DFT results

Q: What does r2SCAN meta-GGA give for MgZn3O4 (space group Amm2, no. 38)?
A: The volume is 12 Å³/atom.

Task: estimate the PBE+D3(BJ) result for BiSbSeTe2 (space group R3m, no. 160) (at p = 3 GPa).
Answer: volume 29 Å³/atom